Computed values

Na2Ge3P3 (space group C2/m) by r²SCAN (remark: without LO-TO splitting) → highest zone-center phonon 385 cm-1